DFT results

When the reaction iPr-amd* → CH3CH(CH3)NCCH3* + CH3CH(CH3)N* on Al-terminated NiAl(100) (iPr-amd: N,N'-diisopropylacetamidinate) is calculated with harmonic transition-state theory on rev-vdW-DF2 (remark: this method missed its lab check on barriers), the log10 k_fwd (s⁻¹) at 200 °C is 11.0, the log10 k_fwd (s⁻¹) at 300 °C is 11.2, the log10 k_fwd (s⁻¹) at 400 °C is 11.4 and the log10 of the reverse rate constant in s⁻¹ at 300 °C, per site at unit coverages is 4.9.
We ran LAK on r2SCAN geometries on a Zn atom (bonded to 4 O; 3.25 Å from the defect) at an O vacancy (charge 0; the missing O was bonded to 3 In and 1 Zn; nearest metals In at 2.2 Å, In at 2.3 Å, Zn at 2.4 Å, Zn at 3.2 Å and Zn at 3.2 Å) in non-crystalline In–Ga–Zn oxide with [In]:[Ga]:[Zn] = 2:1:3 (remark: such values missed their lab check; a learned potential made the glass; it may ionize in a larger cell; includes a lasting rearrangement of the glass; the sign means little, as η is near 1) and found that its ⁶⁷Zn quadrupolar coupling constant C_Q is 20.3 MHz.
When the gas-phase abstraction Cu(P(CH3)3)(acac) + Cl → Cu(CH3C(O)CHC(CH2)O)(P(CH3)3) + HCl (acac: acetylacetonate) is calculated with ωB97M-V//ωB97X-D3(BJ) (remark: this method missed its lab check on transition metals' reaction enthalpies), the ΔrH(298 K) is -35.0 kJ mol⁻¹, the ΔG of reaction at 100 °C and 1 bar is -44.1 kJ mol⁻¹, the ΔG of reaction at 200 °C and 1 bar is -47.0 kJ mol⁻¹, the ΔG of reaction at 300 °C and 1 bar is -50.0 kJ mol⁻¹ and the ΔG of reaction at 400 °C and 1 bar is -53.0 kJ mol⁻¹.
We ran ωB97M-V/SMD//B3LYP-D4 with 12 explicit outer waters on aqueous [Pd(HSO4)(H2O)3]⁺ (square planar, singlet, ligand bound by 1 sulfuryl O, protonated at sulfuryl O; ligand, in any protonation state: sulfate) (remark: a species often fell apart among outer waters) and found that its total charge on the outer waters from IAO population analysis is 0.54 e.
We ran HSE06 hybrid DFT on wurtzite ZnO co-doped with Na (25% of cation sites) and Al (25% of cation sites) (cell and ions relaxed to zero stress, one Zn24Na12Al12O48 SQS cell, single ferroelectric domain) (remark: not checked against measurements) and found that its e33 is 1.37 C/m², its e31 is -0.17 C/m², its e15 is -0.22 C/m² and its e31,eff of a substrate-clamped thin film is -0.77 C/m².
When a •C≡Si3 center with O added close to the SiO2/4H-SiC{0001} interface (interface 2 (SiO2 on the carbon face, (000-1), of 4H-SiC), 0.9 Å into the 4H-SiC) is calculated with HISS (remark: one site in one model; the site was built around H, so may be tight; a lower structure may be missing; not checked against measurements), the binding energy of O relative to a free O atom (positive if bound), charge state +1 before and after binding is 4.30 eV, the binding energy of O relative to a free O atom (positive if bound), charge state 0 before and after binding is 3.55 eV, the E_bind relative to an isolated O atom (Fermi energy at the 4H-SiC VBM, positive for exothermic binding) is 4.20 eV and the O binding energy Eb (free-atom reference, positive if bound, EF at 4H-SiC midgap) is 3.55 eV.
When the gas-phase silylation NiCl2 + SiH2Cl2 → Ni(SiHCl2)Cl + HCl is calculated with PW6B95-D3(BJ)//ωB97X-D3(BJ) (remark: not checked against measurements; an atom bridges the metal and another atom in the product), the ΔrH(298 K) is 91.4 kJ mol⁻¹.
We ran r2SCAN ΔSCF on r2SCAN+rVV10 geometries on a surface Ir atom (bonded to 9 Ir, and to C of the adsorbate; 1.2 Å below the adsorbate-free surface's top heavy atom) beside intact adsorbed CH3 on Ir(111) with one fcc-bound O atom per four top-layer Ir atoms (2×2 periodicity) (surface coverage 0.98 nm⁻²) and found that its Ir 4f7/2 binding energy (referenced to the Fermi level, calibrated to one measured line) is 60.35 eV, its Ir 4f7/2 BE shift from the substrate signal is -0.46 eV, its initial-state contribution to the substrate-referenced iridium 4f7/2 binding-energy shift is -0.57 eV and its Ir 4f7/2 final-state shift vs. the substrate line is 0.11 eV.
We ran HSE06-D3(BJ)//r2SCAN+rVV10 on the ligand transfer Cl* + Sn(acac)2 → acac* + SnCl(acac), which hands acac to a top La atom (originally bonded to 8 Cl) on LaCl3 (10-10) (A = 1.96 nm² per surface cell) (remark: r2SCAN+rVV10 missed its lab check on barriers) and found that its forward barrier measured from an intermediate is 0.28 eV, its ΔETS (relative to the separated reactants) is -1.27 eV and its Ea,rev (from the adsorbed products) is 0.53 eV.
When a C atom (in a molecule with no bond to the surface; bonded to 2 O and C) of intact adsorbed acetic acid on amorphous Si3N4 with areal densities of 4.3 × 10¹⁴ NH2/cm² and 4.3 × 10¹⁴ NH/cm² (surface coverage 0.86 nm⁻²) is calculated with r2SCAN on r2SCAN+rVV10 geometries (remark: one small patch, and a learned potential made the glass; the surface is metastable, as it has a lower form; less sure, as electrons probably drifted into a level that the hole pulls down), the Bader charge on core-ionised C, counting the hole's positive charge is 0.48 e and the ΔN_Bader of the adsorbate (core-hole state minus ground state, overestimates charge transfer) is 0.23.
When Cr_Ge at the 30° Shockley partial in Ge (space group Fd-3m) (Burgers vector 1/6⟨112⟩, line along ⟨110⟩, glide plane (111), core structure: glide set, with its core atoms paired along the line, one defect per 16.1 Å of line) is calculated with dielectric-dependent r2SCAN hybrid on r2SCAN geometries (remark: the same calculation in r2SCAN missed its lab check in Si; an electronic state is unsure), the segregation energy to the dislocation for charge state -1, sign chosen so that positive means attraction is 0.82 eV.
We ran r2SCAN on HSE06 geometries on Al on the Ga site complexed with Zn on the Ga site (Al_Ga–Zn_Ga) in wurtzite GaN (charge 0, spin 1/2, about C1 symmetry, nucleus: Zn with 4 N at 1.98 to 2.24 Å, part of the defect, 2.24 Å from the atom with the most spin) and found that its ⁶⁷Zn electric quadrupole coupling e²qQ/h is 42.9 MHz and its Voronoi spin population of the atom is 0.034 electrons.
We ran r2SCAN + T-matrix and Boltzmann transport on a vacancy on Zn's site in zinc-blende ZnSe (space group F-43m) (charge -2, no free-carrier scattering) (remark: this method missed its lab check on dopants that give free carriers; the defect's scattering is probably a little low; a lower structure may have been missed; this charge state may not be the stable one) and found that its n_defect for a 10% reduction in κL at 300 K is 1.2e+19 cm⁻³ and its n_defect for a 50% reduction in κL at 300 K is 2e+20 cm⁻³.
When a C atom (bonded to 3 H and In; one of 3 alike) of intact adsorbed InMe3 on AlN(10-10) fully covered with Al-OH and N-H groups (one OH per top Al, one H per top N) (surface coverage 1.08 nm⁻²) is calculated with r2SCAN ΔSCF on r2SCAN+rVV10 geometries (remark: not checked against measurements; the surface is metastable, as it has a lower form), the EB(C 1s) − EB(C 1s, C bonded to 3 H and In in gas-phase InMe3) is -1.46 eV, the ground-state (initial-state) contribution to the C 1s binding-energy shift relative to C bonded to 3 H and In in gaseous InMe3 is -0.45 eV and the final-state effect in the C 1s core-level binding energy shift with respect to C coordinated to 3 H and In in gas-phase TMIn is -1.01 eV.
When one In adatom on free-standing graphene with an isolated C vacancy at a biaxial tensile strain of 2% is calculated with r2SCAN+rVV10 (remark: this method missed its lab check), the binding energy at the most stable site, relative to the free atom (positive = bound) is 2.91 eV, the energy at the top of the pass-through barrier, relative to the atom far from the sheet is 0.01 eV, the energy at the most stable site relative to bulk In is -0.27 eV, the ETS for penetration vs. bulk In is 2.65 eV, the energy of the lowest-energy site referenced to the adatom on the pristine sheet is -1.79 eV and the transition-state energy for passing through the sheet, relative to an adatom on the pristine sheet is 1.14 eV.
When the recoil ejection of ZrCl from the surface of ZrO2(-111) (monoclinic), bare then modified, O ⟶ 2 Cl at 3.0 nm⁻² (kick away from the surface along its normal, on ZrCl as a whole incl. bridging ligands, 4 Zr-O, 1 Zr-Cl and 1 Cl-Zr anchoring bonds, Zr 2.35 Å below the topmost atom, 1.33 nm² cell, 0 K) is calculated with HSE06 on r2SCAN geometries (remark: not checked against measurements), the neutral ZrCl removal energy at frozen geometry is 18.86 eV.